Task: estimate the HSE06 result for Pt_Si–Zn_Si in silicon (lowest-energy structure taken separately for each charge).
Answer: transition level above valence band (0/-1) 0.95 eV, pressure coefficient of the transition level's height above the valence band (0/-1) 17 meV/GPa and pressure coefficient of the transition level's depth below the conduction band (0/-1) -34 meV/GPa

Task: estimate the r2SCAN+rVV10 result for SrHfO3 (perovskite, 8 f.u.) with 1 Bi-for-Sr and 1 Na-for-Sr substitutions (lowest-energy configuration found, zero stress, space group P1, pseudocubic axes with a ≤ b ≤ c) (remark: not checked against measurements; functionals give different space groups).
Answer: lattice constant a 4.056 Å, lattice constant b 4.061 Å, lattice constant c 4.077 Å, volume per formula unit 67.15 Å³, mean bond angle at the anions that join octahedra 155.5 degrees and largest deviation of a cell angle from 90° 0.5 degrees

Q: What does rev-vdW-DF2 on r2SCAN+rVV10 geometries give for the reaction Sr-O + H2 → Sr-H + H-O of one molecule with one Sr-O bond in amorphous-phase SrTiO3 (site: one bond selected for low TS energy, length: 2.54 Å, attacked Sr neighbours: 7 O, leaving O neighbours: 1 Ti + 3 Sr, angles to the bond at O: 100°, 104°, 146°) (remark: not checked against measurements; a learned potential made the glass; other bonds change too; the search is unsure in glasses with a metal)?
A: The energy of the molecule beside the bond before it reacts (relative to the free gas and the empty glass) is 0.11 eV.

Q: What does r2SCAN on HSE06 geometries give for Ca_Al–Ge_Al in aluminum nitride (charge +1, spin 1/2, about C1 symmetry, nucleus: Al with 4 N at 1.86 to 1.90 Å, 1.9 Å from the atom with the most spin, the higher in isotropic coupling's size of 2 such) (remark: the isotropic part lacks core polarization)?
A: The isotropic ²⁷Al hyperfine coupling a is -26.4 MHz and the axial ²⁷Al hyperfine coupling b (A∥ = a + 2b) is 0.55 MHz.

Task: estimate the r2SCAN result for polar orthorhombic (Pca21) Hf0.5Zr0.5O2 with Al on 3.12% of the cation sites and H on 1.56% of the anion sites (no applied stress, one SQS realization with cell contents Zr16Hf15AlO63H).
Answer: mean static permittivity (at fixed strain) 23.6, static permittivity along the long axis a (at fixed strain) 20.2, static permittivity along b (at fixed strain) 25.7 and static permittivity along the polar axis c (at fixed strain) 24.7

Task: estimate the PBE0-D3(BJ)//ωB97X-D3(BJ) result for gaseous AlMe2(hmds) (name: (bis(trimethylsilyl)amido)dimethylaluminium) (remark: not checked against measurements; the ion is at best metastable).
Answer: adiabatic electron affinity 0.06 eV and anion vertical detachment energy 1.17 eV

Q: What does PBEsol give for the Ir_3 cluster on α-Al2O3(0001) hydroxylated with 15.3 bridging OH per nm² (most stable structure located, not reacted with the substrate) (remark: the same calculation in r2SCAN+rVV10 missed its lab check; the intact adatom is only metastable)?
A: The binding energy per atom against isolated adatoms (positive if bound) is 2.44 eV and the energy to detach one atom as an isolated adatom is 3.67 eV.

Q: What does r2SCAN ΔSCF give for La_Zr–Ti_Zr in monoclinic zirconia (P21/c, monoclinic) (charge -1, atom: Ti with 6 O at 1.81 to 2.16 Å, part of the defect) (remark: such values missed their lab check, which had only other elements)?
A: The core-level Ti 2p binding-energy shift (relative to Ti on Zr's site at charge 0) is -0.30 eV, the initial-state part of the Ti 2p shift (relative to Ti on Zr's site at charge 0) is -0.49 eV and the final-state (screening) part of the Ti 2p shift (relative to Ti on Zr's site at charge 0) is 0.19 eV.

Task: estimate the PBEsol ΔSCF on r2SCAN+rVV10 geometries result for a Cl atom (bonded to Al) of intact adsorbed AlCl3 on bare, unpassivated (101) surface of the anatase polymorph of TiO2 (at a coverage of 0.86/nm²) (remark: not checked against measurements).
Answer: core-level Cl 2p3/2 binding-energy shift (relative to Cl bonded to Al in gaseous AlCl3) -2.21 eV

Task: estimate the LDA result for polar orthorhombic (Pca21) HfO2 with Gd on 6.25% of the cation sites and compensating vacancies on 1.56% of the O sites ((001) film at +1% biaxial strain, one quasi-random Hf30Gd2O63 cell, uniform polarization reversal through the tetragonal structure) (remark: the same calculation in r2SCAN+rVV10 missed its lab check; the tetragonal structure is no minimum here, so the path may pass by others; real films switch at far lower fields).
Answer: intrinsic coercive field from the path's steepest slope (forward) 13.7 MV/cm and intrinsic coercive field from the path's steepest slope (backward) 12.6 MV/cm

Task: estimate the r2SCAN on HSE06 geometries result for Ag_Zn–Mg_Zn in zinc oxide (charge +1, spin 1, about C1 symmetry, nucleus: O with 1 Mg at 1.93 Å, 2 Zn at 1.98 to 2.00 Å and 1 Ag at 2.09 Å, 2.09 Å from the atom with the most spin) (remark: in a test radical the isotropic part was over 25% off the all-electron value).
Answer: isotropic ¹⁷O hyperfine coupling a -12.6 MHz and axial ¹⁷O hyperfine coupling b (A∥ = a + 2b) -9.93 MHz

Q: What does PBEsol give for the band of the bend of SiH bonded to three Si (mixed with the bend of SiH bonded to Ge and two Si; 2 modes per cell) at the reacting site before the step H* + H* → H2(g) (at the two atoms of one dimer (Si-H and Si-H)) on otherwise clean Si0.75Ge0.25(001)-2×1 (cell area 2.4 nm²) (remark: not checked against measurements)?
A: The infrared intensity (per cell, field normal to the surface) is 0.0 km/mol.

Q: What does LDA give for polar orthorhombic (Pca21) Hf0.5Zr0.5O2 with Ga on 6.25% of the cation sites and P on 6.25% of the cation sites (at zero stress, single quasirandom Hf14Zr14Ga2P2O64 supercell without domain walls, tensor axes: 1 long axis, 3 along P (P = 0 in fluorite)) (remark: not checked against measurements)?
A: The elastic constant C11 is 329 GPa, the elastic constant C22 is 336 GPa, the elastic constant C33 is 343 GPa, the elastic constant C23 is 137 GPa, the elastic constant C13 is 124 GPa and the elastic constant C12 is 133 GPa.

Task: estimate the HSE06 result for a near-interface V_N–H defect in the SiO2/GaN(1-100) stack (0.5 Å from interface 1 on the GaN side) (remark: one site in one model; not checked against measurements).
Answer: binding energy (positive if bound) relative to interstitial H 5.7 Å into the GaN (Fermi level at the CBM of GaN) 1.67 eV

Task: estimate the HISS result for the V_O + 2H defect close to the Al2O3/Ge(001) interface (a-Al2O3, 0.4 Å from interface 1 = upper Ge(001) surface in contact with Al2O3) (remark: one site in one model; shallow levels aren't counted; the passivant doesn't stay bonded at the defect; includes a wider rearrangement of the stack; its rebonding leaves an atom further out short of a bond).
Answer: stable charge with the Fermi level at the VBM of Ge 2 e and stable charge with the Fermi level at the CBM of Ge 0.00 e

Q: What does rev-vdW-DF2 with HSE06 band edges give for Sb_Si in zirconium silicate (I41/amd, tetragonal) (chemical potentials referenced to the elemental phases) (remark: not converged with the cell's size; not checked against measurements)?
A: The formation energy with Fermi level in mid gap is 7.49 eV and the most stable charge with Fermi level in mid gap is 1 e.

Task: estimate the harmonic transition-state theory on optB88-vdW//rev-vdW-DF2 result for the reaction SiH3N(CH3)2* → N(CH3)2* + SiH3* on Si-terminated TaSi2(10-12) precovered with 15.7 F per nm² (1.53 nm² cell) (remark: the same calculation in rev-vdW-DF2 missed its lab check on clean surfaces' barriers; the surface itself rearranges; the layer rearranges into a lower form than its reference; it may split as it lands; the layer has a lower arrangement that the search missed; the barrier may be too high, as the path starts above the reactants' lowest state; counts from the reactant's rearranged layer; the top may be too high, as its layer is in a higher form than the reactant's; the search may have missed a lower arrangement of the layer; may include a further rebuilding of the surface; only an estimate, as no saddle converged; may be too fast, as any rise to the separated fragments isn't counted).
Answer: log10 of the forward rate constant in s⁻¹ (200 °C) -10.4, log10 of the forward rate constant in s⁻¹ (300 °C) -6.6 and log10 of the forward rate constant in s⁻¹ (400 °C) -3.9

Q: What does HSE06 give for Pd_Sb in orthorhombic antimony trisulfide (Wyckoff position 4c, 5-fold coordinated by S, mean distance 2.70 Å, elemental reservoirs) (remark: a hybrid suits this metal reservoir poorly; not checked against measurements)?
A: The formation energy with Fermi level in mid gap is 0.34 eV, the most stable charge with Fermi level in mid gap is -1 e, the formation energy with Fermi level at valence band top (charge +1) is 0.43 eV, the formation energy with Fermi level at valence band top (charge 0) is 0.65 eV, the formation energy with Fermi level at valence band top (charge -1) is 1.26 eV and the formation energy with Fermi level at valence band top (charge -3) is 3.94 eV.

Q: What does harmonic transition-state theory on RPBE//rev-vdW-DF2 give for the reaction H2* → 2 H* on Al-terminated RuAl(100) precovered with 7.4 CH3 per nm² (surface cell area 1.07 nm²) (remark: a stray imaginary mode, so a lower structure may lie near)?
A: The log10 of the forward rate constant in s⁻¹ (200 °C) is -3.5, the log10 of the forward rate constant in s⁻¹ (300 °C) is -1.3 and the log10 of the forward rate constant in s⁻¹ (400 °C) is 0.2.

Q: What does RPBE//r2SCAN+rVV10 give for a neutral In atom on Ge's site in H-covered Ge(001)-2×1 (1.28 nm² surface cell) (remark: r2SCAN+rVV10 missed its lab check)?
A: The segregation energy from the ninth atomic layer to the sixth atomic layer (negative if favourable) is -0.01 eV and the segregation energy from the ninth atomic layer to the top atomic layer, with that site's H gone to the gas as ½ H2 (negative if favourable) is -0.11 eV.

Q: What does LDA on r2SCAN+rVV10 geometries give for an orthorhombic (Pca2_1) Hf0.5Zr0.5O2(001) ferroelectric capacitor with Mo(110) electrodes at zero bias (8 cation planes, ordered alloy, strained bcc molybdenum electrodes, atomically sharp interfaces, single domain, cubic-fluorite-referenced polarization pointing from the bottom to the top electrode, one additional O atom between cation planes 7 and 8 from the bottom, areal density one per 79 Å², net charge zero) (remark: not checked against measurements; the defect may be spread over several sites)?
A: The formation energy of the added O (relative to O2 at 0 K, uncorrected) is -3.50 eV.

Q: What does r2SCAN+rVV10 give for the etch reaction CuCl(s) + 2 SMe2(g) → CuCl(SMe2)2(g) of bulk CuCl (F-43m)?
A: The overall reaction energy per atom removed is -0.13 eV.

Q: What does HSE06 give for Mn_Ge in argutite (germanium dioxide) (charge -1, spin 2, about D2h symmetry, nucleus: Mn with 6 O at 1.92 to 2.04 Å, part of the defect and with the most spin)?
A: The net spin on the atom (in its Voronoi cell) is 3.729 electrons, the net s spin on the atom (in its PAW sphere) is 0.021 electrons, the net p spin on the atom (in its PAW sphere) is 0.027 electrons and the net d spin on the atom (in its PAW sphere) is 3.686 electrons.

Q: What does HSE06 give for an O vacancy with added N near the interface of monoclinic HfO2(001) on amorphous SiO2 (1.5 Å into the monoclinic HfO2 from interface 1) (remark: one site in one model; shallow levels aren't counted; the defect moves or rebonds away from this site; includes a wider rearrangement of the stack; a more oxidized form may be more stable)?
A: The stable charge with the Fermi level at the VBM of monoclinic HfO2 is 5 e and the stable charge with the Fermi level at the CBM of monoclinic HfO2 is -1 e.

Task: estimate the r2SCAN+rVV10 result for the removal of one surface atom as AuF2(g) on initially bare Au(100), after adsorbing 11.9 F per nm² (1.34 nm² cell) (remark: not checked against measurements; a rebuilt layer, which a real surface needn't reach; an upper bound).
Answer: removal energy (at the easiest site found, with any ligands taken from the surface) 2.93 eV

Q: What does r2SCAN ΔSCF give for an O atom (neighbours Ga at 1.83 Å (which has 4 O), In at 2.12 Å (4 O), In at 2.13 Å (4 O); 2.69 Å from the defect) at an O vacancy (charge 0; the missing O was bonded to 3 In; nearest metals In at 1.4 Å, In at 2.1 Å, In at 2.2 Å, Ga at 3.1 Å and Zn at 3.3 Å) in a-InGaZnO (In:Ga:Zn = 2:3:1) (remark: not checked against measurements; a learned potential made the glass)?
A: The core-level O 1s binding-energy shift (relative to its element's mean in the defect-free film) is -0.09 eV.

Q: What does PBEsol ΔSCF on r2SCAN+rVV10 geometries give for a Zr atom (in C4H14N2OZr; bonded to O and 2 N, and to 3 O of the surface) of the adsorbed product of the step O-Zr(NMe2)3* + H2O → O-Zr(NMe2)2(OH)* + HNMe2 (earlier: Zr(NMe2)4 binds at O-H and loses NMe2 as HNMe2) on OH-terminated amorphous Ta2O5 (4.7 OH nm⁻²) (at a coverage of 0.79/nm²) (remark: its lab check passed, but had no case like this; one small patch, and a learned potential made the glass; the surface is metastable, as it has a lower form; one NMe2 had taken a further hydrogen beforehand, which the equation doesn't show; its calibration, in a metal, may not carry over; the product may have lower forms; less sure for a transition metal in a compound)?
A: The core-level Zr 3d5/2 binding energy (from the vacuum level of the adsorbate-free surface, calibrated to one measured line) is 186.12 eV.

Q: What does LC-ωPBE-D3(BJ)/SMD//B3LYP-D4 give for the aqueous cleavage of the In-As bond of In(OH)2(H2O)-AsH2 (a cluster model of InAs) by acid hydrolysis with H3O⁺ (3 further explicit waters, etchant at 1 mol/L, hydrolysis) (remark: this method missed its lab check; the metal has fewer neighbors than in many solids, so may react far more easily than its film; the metal may hold too few waters; ωB97M-V's barriers on metals are below measured ones)?
A: The log10 of the Eyring rate per bond in s⁻¹ (25 °C, 1 mol/L of etchant) is -1.2.

Task: estimate the HSE06 (partly with r2SCAN force constants) + T-matrix and Boltzmann transport result for Mg_i in carbon (Fd-3m, cubic) (-2 charge state, excluding phonon scattering by free carriers) (remark: the same calculation in r2SCAN missed its lab check on dopants that give free carriers; from a small supercell, whose images affect the defect strongly).
Answer: threshold defect concentration (lowering the lattice thermal conductivity at 300 K by 10%) 8.7e+17 cm⁻³ and threshold defect concentration (lowering the lattice thermal conductivity at 300 K by 50%) 1.1e+19 cm⁻³

Q: What does PBEsol give for a random distribution of Nb on the Ir sublattice of iridium (Fm-3m, cubic) (N_defects/N_sites = 2.9/100)?
A: The density is 22.2 g/cm³ and the volume change from the perfect crystal with as many sites (uncertain by 0.5 points or more) is 0.6 %.

Task: estimate the r2SCAN+rVV10 result for the reaction Zr* + 4 F* + 4 SiH4(g) → Zr vacancy + ZrH4(g) + 4 SiH3F(g) at a top Zr atom (originally bonded to 6 F; already out on the surface, 6.4 Å from its lattice site) on fluorinated (-111) surface of monoclinic ZrO2 with 18.0 F atoms per nm² (rebuilt surface structure, A_cell = 1.33 nm²) (remark: this method missed its lab check on which materials etch; the surface has many rebuilt forms, and lower ones may exist; the surface is metastable, as it has a lower form).
Answer: overall reaction energy per atom removed 7.59 eV

Task: estimate the PBEsol on r2SCAN geometries result for vacancy-assisted K migration in hafnium nitride (Fm-3m, cubic) (substituting for Hf, as a complex with a vacant Hf site) (remark: the same calculation in r2SCAN missed its lab check).
Answer: activation energy of diffusion at a fixed vacancy concentration 4.50 eV